With r2SCAN meta-GGA, we obtain for VGaF₃ (Pm-3m) (biaxial ε∥ = +2%, (001) plane) a calculated Eg of 0.34 eV.
Calculations on La3Au2 (R-3c) with DFT (PBEsol) yield a calculated Eg of 0.00 eV.
Calculations on TcPt₃O₆ (Cmmm) (biaxial ε∥ = +1.5%, (010) plane) with HSE06 hybrid DFT yield a calculated Eg of 0.00 eV.
Calculations on RhSn₄ (P3₁21) (under an applied pressure of 2 GPa) with r2SCAN meta-GGA yield a calculated Eg of 0.00 eV.